Calculated properties

Q: What does GGA-PBE give for SnGe2Te3 [P-3m1, No. 164] (+2% (0001) biaxial strain, out-of-plane dimension fixed)?
A: The strain energy per atom is 7.346 meV/atom and the avg. in-plane stress (+ = tension) is 1.958 GPa.

Task: estimate the MACE-MPA-0 (machine-learned potential) result for ordered Na0.5Li0.5TaO3 [R32, No. 155].
Answer: mean atomic volume 12 Å³/atom

Task: estimate the PBE+U result for Na3Fe2F7 [I4/mmm, No. 139].
Answer: heat of formation -2.7 eV atom⁻¹

Task: estimate the GGA-PBEsol result for AlSb [F-43m] (+0.5% uniaxial strain along [111]).
Answer: computed Eg^dir 1.409 eV
In experiments on unstrained AlSb (F-43m), the smallest direct gap is 2.22 eV (300 K, optical).